Computed values

HSE06 predicts that a near-interface N dangling-bond defect (N bonded to two Si) with additional F in Si3N4/Si(001) (1.4 Å into the a-Si3N4 from interface 2) (remark: one site in one model; the site was built around H, so may be tight; a lower structure may be missing; not checked against measurements) has an Eb (>0 bound) vs. interstitial F at 4.5 Å in a-Si3N4, EF = E_VBM(Si) of -0.38 eV, an EB for F relative to F_i 4.5 Å into a-Si3N4 (EF at Si midgap, EB > 0 bound) of -1.51 eV and an E_bind(F) referenced to F interstitial 4.5 Å deep in a-Si3N4, EF = EC of Si, positive for binding of -2.64 eV.